First-principles data

compound & space group & case & functional & ΔE_f [eV atom⁻¹] \\
\hline
InOBr & Pmmn & - & vdW-DF-cx & -1.30 \\
K2Na2BaSb2 & R3m & - & r²SCAN+rVV10 & -0.74 \\
RbTaO2(OH)2 & Ama2 & - & r2SCAN meta-GGA & -2.17 \\
CdIn2Te4 (cadmium indium telluride) & I4/m & - & r²SCAN+rVV10 & -0.37 \\
KSnF3 (potassium trifluorostannate(II)) & Pnma & - & r2SCAN meta-GGA & -2.69 \\
RbH2PO2 (rubidium hypophosphite) & Imm2 & - & HSE06 hybrid DFT & -1.36 \\
Li3H(OH)2 & P21/m & - & r²SCAN+D4 & -1.33 \\
Zn(HCO2)2 & Imm2 & - & r2SCAN meta-GGA & -0.97 \\
In2(CN2)3 & C2/m & - & HSE06 hybrid DFT & 0.09 \\
PbGeTeO6 & P312 & - & HSE06 hybrid DFT & -1.30 \\
BaTh2Se6 & Immm & - & r²SCAN+rVV10 & -1.89 \\
BaBiSb2 & P4/mmm & - & r²SCAN+rVV10 & -0.53 \\
ScCoP & Pnma & - & GGA-PBEsol & -1.25 \\
Mg5Ga3 & I4/mcm & - & r2SCAN meta-GGA & -0.12 \\
K2Na2B3N3 & P321 & - & r2SCAN meta-GGA & -0.78 \\
wurtzite-derived zinc titanium nitride & - & - & r2SCAN meta-GGA & -1.06 \\
Li6BaPd & Imm2 & no spin & r2SCAN meta-GGA & -0.11 \\
Hf2HgB2Te & P-3m1 & - & r²SCAN+rVV10 & -0.67 \\
Li3MgZn2Sb3 & Imm2 & - & HSE06 hybrid DFT & -0.52 \\
IrPSe & Pmn21 & - & r²SCAN+rVV10 & -0.73 \\
BaLaAgBr6 & P-6 & - & r²SCAN+rVV10 & -1.95 \\
LiAg7 & Fm-3m & - & r2SCAN meta-GGA & -0.05 \\
GaTeBr & Pnnm & - & r²SCAN+D4 & -0.68 \\
Sr2H2(BH4)I & Pmm2 & - & r2SCAN meta-GGA & -0.74 \\